DFT results

1. indium monoselenide, sheet: LDA E_vac − E_CBM 3.95 eV
2. ilmenite-type magnesium metastannate in R3̄: r2SCAN+D3(BJ) Hill-averaged shear modulus GH 86.80 GPa, E_VRH 221.4 GPa, elastic stiffness constant C11 313.7 GPa, elastic stiffness constant C12 132.4 GPa, elastic stiffness constant C13 88.46 GPa